{"formula": "Ba2ZrTiO6", "sg": "Fm-3m", "case": "Pb substituting for Ba, 1 in 8", "xc": "DFT-PBE", "substitutional energy [eV]": 4.0}
{"formula": "V2HfMoO8", "sg": "Cmmm", "case": "Ti substituting for V, 1 in 4", "xc": "DFT (r2SCAN)", "remark": "doubtful: it includes the strain energy of another functional's geometry", "substitutional energy [eV]": -2.2}
{"formula": "Cd₂HgS₂Te", "sg": "P3m1", "case": "P(S) (next to 3 Cd and 1 Hg), 1 in 8", "xc": "DFT (r2SCAN)", "substitutional energy [eV]": 1.4}
{"formula": "ordered Mg₀.₅Zn₀.₅Te", "sg": "P-4m2", "case": "As(Te), 1 in 16", "xc": "PBE+D3", "remark": "doubtful: it includes the strain energy of another functional's geometry", "substitutional energy [eV]": 1.5}